First-principles data

harmonic transition-state theory on r²SCAN+rVV10//rev-vdW-DF2 predicts that the RuOF4 + B → RuOF3 + BF reaction with all species adsorbed on Ru(0001) (remark: the same calculation in rev-vdW-DF2 missed its lab check on barriers; a lower path, on which other bonds change too, may exist) has a log10 of the forward rate constant in s⁻¹ (200 °C, per site at unit coverages) of 1.1, a log10 of the forward rate constant in s⁻¹ (300 °C, per site at unit coverages) of 3.2, a log10 of the forward rate constant in s⁻¹ (400 °C, per site at unit coverages) of 4.7 and a log10 of the backward rate constant in s⁻¹ (300 °C, per site at unit coverages) of -12.0. HSE06-D3(BJ)//r²SCAN+rVV10 gives the reaction Al(CH3)3(g) → Al(CH3)2* + CH3* (dissociative adsorption; Al(CH3)2 goes to the Ga rest atom and CH3 to the Ga adatom) at an adatom and the nearest rest atom (bare Ga and bare Ga) on clean GaN(0001)-(2×2) with Ga adatoms (cell cross-section 1.05 nm² parallel to the surface) (remark: r2SCAN+rVV10 missed its lab check on barriers; a higher saddle may lie on the way; the saddle covers only a later part of the step) an activation barrier (from the start of the path) of 0.02 eV, a transition-state energy (relative to the separated reactants) of -2.00 eV, a reverse barrier of 0.34 eV and an overall barrier (largest rise from any state to a later one) of 0.02 eV. LDA predicts that (Nb, N) co-substituted perovskite CaTiO3 (1 Nb on Ti sites and 1 N on O sites per 8 formula units) (minimum-energy configuration among those sampled, fully optimized, P1 symmetry, a ≤ b ≤ c in pseudocubic notation, monodomain, clamped-cell response at 0 K) (remark: the same calculation in r2SCAN+rVV10 missed its lab check; functionals disagree on how polar it is; the cell is polar, so this may be a frozen ferroelectric's response; r2SCAN+rVV10 overestimates undoped CaTiO3's permittivity) has a mean static permittivity of 191, a static permittivity along a of 142, a static permittivity along b of 202 and a static permittivity along c of 229. In the lab, ZnTe (F-43m) shows a = 6.07 Å (zinc blende). PBEsol predicts that ZnTe in F-43m has a lattice constant a of 6.071 Å. PBEsol (partly with r²SCAN force constants) + T-matrix and Boltzmann transport predicts that a Be substitutional on Si (Be_Si) in 4H-SiC in P63mc (4H phase, 1×10²⁰ cm⁻³ defects on Si h sites, charge state -2, without free-carrier scattering, orientationally averaged) (remark: the same calculation in r2SCAN missed its lab check on dopants that give free carriers; the defect's scattering is probably a little low; the change in the bonds probably reaches beyond the atoms calculated) has a reduction of the lattice thermal conductivity at 300 K of 22 % and an added thermal resistivity at 300 K of 0.66 m K/kW. LAK on r²SCAN geometries gives Si (Fd-3m) with In on 3.12% of the Si sites (1.5×10²¹ cm⁻³) (periodic array of neutral dopants, at the undoped r2SCAN lattice, no spin-orbit coupling) (remark: the same calculation in HSE06 missed its lab check) an optical effective mass (undoped host with as many holes in rigid bands) of 0.409 m_e and a unscreened plasma energy (undoped host with as many holes in rigid bands) of 2.29 eV. harmonic transition-state theory on optB88-vdW//rev-vdW-DF2 predicts that the dissociation of adsorbed CH3C(CH2)OH into adsorbed CH3C(CH)OH and H on Rh(111) (remark: the same calculation in rev-vdW-DF2 missed its lab check on barriers) has a log10 of the forward rate constant in s⁻¹ (200 °C) of 9.0, a log10 of the forward rate constant in s⁻¹ (300 °C) of 9.7, a log10 of the forward rate constant in s⁻¹ (400 °C) of 10.2, a log10 of the backward rate constant in s⁻¹ (300 °C, per site at unit coverages) of 8.2 and a log10 of the reaction probability per collision from the gas (300 °C) of 0.0. r²SCAN + Boltzmann transport with a constant mean free path gives LaIrIn5 in P4/mmm (DFT-r2SCAN optimised crystal structure) (remark: this method missed its lab check; the bands' parts of the mean Hall coefficient nearly cancel, so unequal scattering could change even its sign) an apparent carrier density from the size of the mean Hall coefficient at 295 K of 5.70 ×10²² cm⁻³ and a Hall mobility at 295 K per nm of mean free path of 0.608 cm²/(V s). ωB97M-V/SMD//B3LYP-D4 gives aqueous-phase scission of the titanium–oxygen bond in Ti(OH)2F-OTi(OH)3 (a molecular model for TiO2) by the HF2⁻ ion (1 M etchant, 3 more waters treated explicitly, bond from the metal to the incoming group forms first) (remark: this method missed its lab check; includes the metal's uptake of water; the metal may hold too few waters; forms with a further bridge, which can be much lower, were left out) an electronic energy of the reactant complex relative to the separated reactants of -72.7 kJ/mol, an electronic energy of the first transition state relative to the separated reactants (Ti-F forms and H transfer) of -60.0 kJ/mol, an electronic energy of the first intermediate relative to the separated reactants (with the bond whole and a new group other than water on the metal) of -120.6 kJ/mol, an electronic energy of the second transition state relative to the separated reactants (Ti-F forms) of -97.3 kJ/mol, an electronic energy of the second intermediate relative to the separated reactants (with the bond whole and a new group other than water on the metal) of -156.3 kJ/mol and an electronic energy of the third transition state relative to the separated reactants (Ti-O breaks) of -91.5 kJ/mol. HSE06 on r²SCAN geometries predicts that an O atom (bonded to 2 In, 1 Ga and 1 Zn; 2.96 Å from the defect) at an O vacancy holding two H (charge +2; as one H on metal and a hydroxyl; the missing O was bonded to 4 In; nearest metals In at 2.0 Å, In at 2.2 Å, In at 2.3 Å, In at 2.5 Å and Ga at 3.5 Å) in a-In–Ga–Zn–O with cation ratio In:Ga:Zn = 3:1:2 (remark: such values missed their lab check; a learned potential made the glass; includes a lasting rearrangement of the glass) has a quadrupole coupling C_Q of ¹⁷O of 2.96 MHz. PBE0-D3(BJ)//ωB97X-D3(BJ) predicts that the gas-phase ligand exchange SiH3N(CH3)2 + AlI3 → SiH2IN(CH3)2 + AlHI2 (remark: not checked against measurements; the saddle lies below the separated products) has an activation enthalpy at 298 K (from separated reactants, singlet path) of 11.3 kJ/mol. HSE06-D3(BJ) on r²SCAN+rVV10 geometries gives one H2O molecule on free-standing monolayer 1H-WS2 with two S vacancies, one in each face and as close as they can be (remark: r2SCAN+rVV10 missed its lab check on the few such cases measured; one such state, which may not be the lowest) an energy relative to the free gas (dissociated and chemisorbed) of -1.38 eV. RPBE//rev-vdW-DF2 predicts that MoOBr4 adsorbed on Mo/Si-terminated tetragonal MoSi2(110) (remark: the same calculation in rev-vdW-DF2 missed its lab check on binding energies) has a harmonic free energy of adsorption at 10 Pa (200 °C) of -2.12 eV, a harmonic free energy of adsorption at 10 Pa (300 °C) of -1.84 eV and a harmonic free energy of adsorption at 10 Pa (400 °C) of -1.56 eV. harmonic transition-state theory on rev-vdW-DF2 predicts that SiI3CH3* → CH3* + SiI3* over the Si-terminated (011) facet of PtSi (b < a < c) (remark: this method missed its lab check on barriers; only an estimate, as no saddle converged; further bonds break past the saddle) has a log10 of the forward rate constant in s⁻¹ (200 °C) of -1.8, a log10 of the forward rate constant in s⁻¹ (300 °C) of 0.9, a log10 of the forward rate constant in s⁻¹ (400 °C) of 2.7 and a log10 of the reaction probability per collision from the gas (300 °C) of -10.9. ωB97M-V/SMD//B3LYP-D4 predicts that HF-mediated Si–O bond scission in the SiO2 model cluster Si(OSiH3)F2-OSiH3 in water (1 further explicit water, etchant at 1 mol/L, associative path) (remark: this method missed its lab check) has a Gibbs energy barrier at 25 °C (largest rise from the reactants or any minimum reached first) of 49.6 kJ/mol, a log10 of the Eyring rate per bond in s⁻¹ (25 °C, 1 mol/L of etchant) of 4.1 and a log10 of the second-order Eyring rate constant per bond in L mol⁻¹ s⁻¹ (25 °C, dilute limit) of 4.1. RPBE gives substitutional Ta at the Ni site of the Σ5 (310)[001] symmetric tilt grain boundary in CsCl-type NiAl (one segregated atom for every 0.78 nm² of boundary) (remark: not checked against measurements) a Rice-Wang change in the work of separation per solute atom (negative if embrittling) (solute left where the cleavage finds it) of 1.48 eV.